Simulation summary

HSE06 gives the (100) surface of IrIn (C2/m) (12.0 Å film) (remark: doubtful: it includes the strain energy of another functional's geometry) a surface energy σ of 1.6 J/m².

MACE-MPA-0 (machine-learned potential) predicts that the (10-10) surface of Cd5ZnS2Se4 (P31m) (12.6 Å film) has a surface energy σ of 0.3 J/m².

MACE-MPA-0+D3(BJ) (machine-learned potential) predicts that a (100)-oriented surface of In₅AsSb₄ (I4̄, no. 82) (20.3 Å thick layer) has a surface energy σ of 0.7 J/m².

optPBE-vdW gives a (100)-oriented surface of cerium nickel arsenide CeNi₂As₂ (P4/nmm, no. 129) (4.2 Å thick layer) (remark: doubtful: it includes the strain energy of another functional's geometry) a surface energy σ of 1.0 J/m².